Compound, System, Functional, Remark, ΔE vs. wurtzite (B4) [meV per formula unit]
cubic (B1) GaN with 4.17% cation-site Be and 4.17% anion-site O substitution, "stress-free, one quasi-random Ga46Be2N46O2 cell", DFT-LDA, the same calculation in r2SCAN+rVV10 missed its lab check, 848.3
Al0.75Sc0.25N in the NaCl (B1) structure containing 16.7% indium on the metal sites, "stress-free, one quasi-random Al28Sc12In8N48 cell", DFT-LDA, the same calculation in r2SCAN+rVV10 missed its lab check, 159.9
"vacancy-compensated layered hexagonal Al0.75Sc0.25N (buckling fixed at zero, 6.25 cation% Mg, 2.08% of N sites vacant)", "stress-free, one quasi-random Al33Sc12Mg3N47 cell", DFT (PBEsol), not checked against measurements, 48.3
zinc blende Al0.75Sc0.25N with Lu on 2.08% of the cation sites, "stress-free, one quasi-random Al35Sc12LuN48 cell", HSE06 on r2SCAN+rVV10 geometries, not checked against measurements, 110.4
AlN in the NaCl (B1) structure containing 16.7% scandium on the metal sites, "stress-free, one quasi-random Al40Sc8N48 cell", HSE06 on r2SCAN+rVV10 geometries, the same calculation in r2SCAN+rVV10 missed its lab check, 204.3
"sphalerite-type AlN with Mg and Ti occupying 16.7% and 16.7% of the cation sublattice, respectively", "stress-free, one quasi-random Al32Mg8Ti8N48 cell", HSE06 on r2SCAN+rVV10 geometries, not checked against measurements, 51.6
layered hexagonal polymorph of AlN (kept unbuckled) containing 8.33% beryllium in its cation sublattice and 8.33% oxygen in its anion sublattice, "stress-free, one quasi-random Al44Be4N44O4 cell", r2SCAN+rVV10, not checked against measurements, 219.6
Cd-doped zinc-blende ZnO (8.33% of cations replaced), "stress-free, one quasi-random Zn44Cd4O48 cell", r2SCAN meta-GGA, not checked against measurements, 18.0
zinc blende Al0.75Sc0.25N with Lu on 4.17% of the cation sites, "stress-free, one quasi-random Al34Sc12Lu2N48 cell", DFT-LDA, not checked against measurements, 108.4
zinc blende AlN with Zn on 12.5% of the cation sites and Hf on 12.5% of the cation sites, "stress-free, one quasi-random Al36Zn6Hf6N48 cell", DFT (PBEsol), not checked against measurements, 24.0
Er-doped zinc-blende AlN (33.3% of cations replaced), "stress-free, one quasi-random Al32Er16N48 cell", DFT-LDA, not checked against measurements, 95.5
Zn0.67Mg0.33O in the NaCl (B1) structure with 2.08% tin on the metal sites and compensating metal vacancies on 2.08% of them, "stress-free, one quasi-random Zn30Mg16SnO48 cell", DFT (PBEsol), the same calculation in r2SCAN+rVV10 missed its lab check, 33.1